r2SCAN meta-GGA gives Ir$_{2}$La$_{2}$CsSi$_{8}$ (Cmmm) a density of 6.04 g/cm³, an energy above competing phases of 147 meV/atom, a cohesive energy of 5.19 eV/atom and a states at Fermi level of 0.33 per eV per atom. r2SCAN+rVV10 gives Sn$_{7}$HfMg$_{8}$Ag$_{8}$K$_{8}$O$_{32}$ (P1) a density of 5.65 g/cm³, an energy above competing phases of 28 meV/atom and a cohesive energy of 4.58 eV/atom. Measurements on Ni3Si2 (orthorhombic, Cmc21) find a density of 6.75 g/cm³. r2SCAN meta-GGA gives Ni3Si2 (R-3m) a density of 6.44 g/cm³, an energy above competing phases of 47 meV/atom, a cohesive energy of 5.12 eV/atom and a states at Fermi level of 0.56 per eV per atom. r2SCAN meta-GGA predicts that Ir$_{15}$MnLa$_{16}$O$_{48}$ (P$\bar{1}$) has a density of 9.69 g/cm³, an energy above competing phases of 75 meV/atom and a cohesive energy of 6.15 eV/atom. Measurements on CrGdO3 (Pnma) find a density of 7.662 g/cm³ (perovskite, from unit-cell volume). BEEF-vdW predicts that perovskite CrGdO$_{3}$ has a density of 7.40 g/cm³. r2SCAN+rVV10 predicts that TaZn$_{2}$K$_{3}$Te$_{6}$ (I4/mcm) has a density of 5.18 g/cm³, an energy above competing phases of 77 meV/atom and a cohesive energy of 3.19 eV/atom. r2SCAN meta-GGA predicts that InCd$_{3}$MgNaO$_{6}$ (C2) has a density of 6.81 g/cm³, an energy above competing phases of 44 meV/atom and a cohesive energy of 3.82 eV/atom. In experiments on MgF2 (P42/mnm), the density is 3.148 g/cm³ (theoretical density) and the cohesive energy is 4.91 eV per atom (heats of formation). r2SCAN+rVV10 gives rutile MgF$_{2}$ (P4$_{2}$/mnm) a density of 3.21 g/cm³, an energy above competing phases of -3810 meV/atom and a cohesive energy of 5.07 eV/atom. r2SCAN meta-GGA predicts that Na8GdGa6Ge5O24(CH4)(BH4) (P2) has a density of 3.22 g/cm³, an energy above competing phases of 89 meV/atom and a cohesive energy of 4.48 eV/atom. r2SCAN+rVV10 predicts that Sb$_{3}$Te$_{2}$S$_{2}$ (C2/m) has a density of 5.49 g/cm³, an energy above competing phases of 120 meV/atom, a cohesive energy of 2.86 eV/atom and a states at Fermi level of 0.24 per eV per atom. r2SCAN meta-GGA predicts that Hf$_{3}$GeSi$_{5}$ (Cmcm) has a density of 8.39 g/cm³, a cohesive energy of 5.69 eV/atom and a states at Fermi level of 0.21 per eV per atom. r2SCAN meta-GGA predicts that ScRe3N6 (P6322) has a density of 10.12 g/cm³, an energy above competing phases of -155 meV/atom and a cohesive energy of 6.18 eV/atom. r2SCAN+rVV10 predicts that Hf3SiS8 (C2/m) has a density of 4.99 g/cm³, an energy above competing phases of 40 meV/atom and a cohesive energy of 5.63 eV/atom. r2SCAN+rVV10 gives Ta$_{2}$RaSe$_{4}$ (Pbcm) a density of 8.41 g/cm³, an energy above competing phases of 42 meV/atom and a cohesive energy of 5.43 eV/atom. r2SCAN+rVV10 predicts that CdCoS2 (I-42d) has a density of 4.63 g/cm³, an energy above competing phases of 23 meV/atom and a cohesive energy of 3.74 eV/atom. r2SCAN meta-GGA predicts that Nb$_{4}$Ti$_{16}$N$_{20}$H (P$\bar{4}$) (no spin) has a density of 6.00 g/cm³, a cohesive energy of 6.52 eV/atom and a states at Fermi level of 0.407 per eV per atom. r2SCAN meta-GGA gives TiCeBaN$_{3}$ (P2$_{1}$/c) a density of 5.83 g/cm³, an energy above competing phases of 11 meV/atom and a cohesive energy of 5.75 eV/atom. r2SCAN meta-GGA gives MoTi$_{4}$Sc$_{3}$N$_{8}$ (R$\bar{3}$m) a density of 5.47 g/cm³, an energy above competing phases of 24 meV/atom, a cohesive energy of 6.51 eV/atom and a states at Fermi level of 0.35 per eV per atom. r2SCAN+rVV10 gives RuMg$_{2}$Ca$_{3}$O$_{3}$ (P4/nmm) a density of 3.72 g/cm³, an energy above competing phases of 195 meV/atom, a cohesive energy of 4.86 eV/atom and a states at Fermi level of 0.26 per eV per atom. r2SCAN meta-GGA gives SrCaZr2O6 (R-3) a density of 4.71 g/cm³, an energy above competing phases of 45 meV/atom and a cohesive energy of 6.78 eV/atom. r2SCAN meta-GGA gives ScGa(BO3)2 (R-3) a density of 4.16 g/cm³, an energy above competing phases of 0 meV/atom and a cohesive energy of 6.44 eV/atom. r2SCAN meta-GGA gives Sn$_{2}$Ca$_{3}$O$_{7}$ (Amm2) a density of 4.94 g/cm³, an energy above competing phases of 52 meV/atom and a cohesive energy of 5.30 eV/atom. r2SCAN+rVV10 predicts that ZrGe2Te4 (Cmmm) has a density of 6.07 g/cm³, an energy above competing phases of 76 meV/atom and a cohesive energy of 3.88 eV/atom. r2SCAN+rVV10 gives ReCu$_{2}$Cl$_{6}$ (P2$_{1}$/c) a density of 4.55 g/cm³, an energy above competing phases of 32 meV/atom and a cohesive energy of 3.47 eV/atom. r2SCAN meta-GGA gives Ni$_{3}$SiBi$_{2}$ (P6$_{3}$/mmc) a density of 9.47 g/cm³, an energy above competing phases of 82 meV/atom, a cohesive energy of 4.07 eV/atom and a states at Fermi level of 0.40 per eV per atom. r2SCAN meta-GGA predicts that Pb$_{2}$Ga$_{14}$La$_{3}$ (I4/mmm) has a density of 7.15 g/cm³, a cohesive energy of 3.43 eV/atom and a states at Fermi level of 0.27 per eV per atom. In experiments on ScGdO3 (Pnma), the density is 6.638 g/cm³ (perovskite, from unit-cell volume). r2SCAN meta-GGA gives perovskite ScGdO$_{3}$ a density of 6.65 g/cm³, an energy above competing phases of -6 meV/atom and a cohesive energy of 7.10 eV/atom. BEEF-vdW predicts that Ni$_{2}$ZrTm$_{2}$ (P$\bar{1}$) has a density of 8.86 g/cm³ and a states at Fermi level of 1.02 per eV per atom. r2SCAN meta-GGA gives Pd$_{6}$La$_{8}$Ca (R$\bar{3}$) a density of 7.06 g/cm³, an energy above competing phases of 14 meV/atom, a cohesive energy of 4.55 eV/atom and a states at Fermi level of 1.03 per eV per atom. Experiment gives CoAs3 (Im-3) a density of 6.73 g/cm³ (skutterudite). r2SCAN+rVV10 predicts that skutterudite CoAs3 (Im-3) has a density of 6.90 g/cm³, an energy above competing phases of -75 meV/atom and a cohesive energy of 3.85 eV/atom. Experimentally, CaSnB2O6 (R-3) has a density of 4.2 g/cm³ (nordenskioldine, dolomite type, measured specific gravity). r2SCAN meta-GGA predicts that CaSnB$_{2}$O$_{6}$ (R$\bar{3}$) has a density of 4.17 g/cm³, an energy above competing phases of -16 meV/atom and a cohesive energy of 6.11 eV/atom. r2SCAN meta-GGA gives Mo$_{11}$Hf$_{3}$Y$_{68}$La$_{2}$O$_{144}$ (P$\bar{1}$) a density of 5.51 g/cm³, an energy above competing phases of 6 meV/atom and a cohesive energy of 6.99 eV/atom.